[r²SCAN+rVV10] SiGe(110) on Sr2Sn(100): work of separation = 1.43 J/m², shortest distance across = 2.62 Å, interface dipole = 2.86 eV
[r²SCAN+rVV10] two-layer AgBiP2S6: normal stiffness = 58.8 GPa/nm, shear stiffness = 17.5 GPa/nm, gap between the layers' outermost nuclei = 1.68 Å